Task: estimate the HSE06 result for N_Si near the Si3N4/Si(001) interface (at a depth of 4.3 Å in the Si from interface 1) (remark: one site in one model; this method missed its lab check).
Answer: (+1/-1) charge transition level above the Si VBM 1.01 eV

Q: What does HSE06 give for an O vacancy near the interface of a HfO2 and SiO2 bilayer on Si(110), HfO2 outermost (0.3 Å on the SiO2 side of interface 2, the first interface of SiO2 with HfO2, site bonded to 1 Hf, 1 Si) (remark: one site in one model; one charge is only metastable; includes a wider rearrangement of the stack; not converged with the cell's size; this method missed its lab check)?
A: The (+2/0) charge transition level above the Si VBM is 1.24 eV, the trap depth below the Si conduction band, +2/0 transition is -0.12 eV, the thermodynamic charge-state transition energy (+2/0) measured from the valence band top of amorphous SiO2 is 4.95 eV, the (+2/0) charge transition level below the CBM of amorphous SiO2 is 2.52 eV, the thermodynamic charge-state transition energy (+2/0) measured from the valence band top of amorphous HfO2 is 4.10 eV and the (+2/0) charge transition level below the CBM of amorphous HfO2 is 1.46 eV.